[PBEsol] Cd3O2Cl2(001) slab (P2_1/c), 6.0 Å thick film: surface energy per unit area = 0.51 J m-2
[r2SCAN] wolframite-type TaGaO4(001) slab (P2/c), 7.4 Å thick film: surface energy per unit area = 1.65 J m-2
[HISS] PtLi2O3(010) slab (C2/m), 4.5 Å thick film (remark: doubtful: it includes the strain energy of another functional's geometry): surface energy per unit area = 4.06 J m-2
[PBEsol] TiSi(100) slab (Cmmm), 12.6 Å thick film: surface energy per unit area = 1.74 J m-2
[PBEsol] Mo2V6Nb(100) slab (C2/m), 9.1 Å thick film: surface energy per unit area = 3.04 J m-2
[HSE06] HfLa4As5(100) slab (I4), 14.1 Å thick film (remark: doubtful: it includes the strain energy of another functional's geometry): surface energy per unit area = 0.90 J m-2
[HSE06] Zn3Ca2Sr2(0001) slab (R-3m), 8.8 Å thick film (remark: doubtful: it includes the strain energy of another functional's geometry): surface energy per unit area = 0.26 J m-2
[PBEsol] SnGe7C2(100) slab (I-4m2), 5.6 Å thick film (remark: doubtful: the cells may differ in a second way, such as a distortion that only some of them made, so their differences needn't come from the stated change): surface energy per unit area = 0.80 J m-2
[CHGNet 0.3.0+D3(BJ) (machine-learned potential)] VLiF6(010) slab (C2/m), 10.8 Å thick film: surface energy per unit area = 0.20 J m-2
[r2SCAN+rVV10] Cd2Mg2S3Te(11-20) slab (R3m), 6.3 Å thick film (remark: doubtful: it includes the strain energy of another functional's geometry): surface energy per unit area = 0.56 J m-2
[MACE-MPA-0 (machine-learned potential)] CuNi2Zr(100) slab (I4/mmm), 7.6 Å thick film: surface energy per unit area = 1.70 J m-2
[vdW-DF-cx] PtIrBa6(11-20) slab (R-3), 11.4 Å thick film (remark: doubtful: it includes the strain energy of another functional's geometry): surface energy per unit area = 0.55 J m-2
[HSE06] InGa4AsSb4 (Cm), (010) surface, 6.5 Å film: surface energy per unit area = 0.52 J m-2
[LDA] Pt2Ta(001) slab (I4/mmm), 12.6 Å thick film: surface energy per unit area = 2.73 J m-2
[PBEsol] Zn3CdS4(11-20) slab (R3m), 9.6 Å thick film: surface energy per unit area = 0.42 J m-2
[rigid-ion Morse (force field)] Ni4ZnO5 (Immm), (001) surface, 14.6 Å film (remark: not the ground state): surface energy per unit area = 2.07 J m-2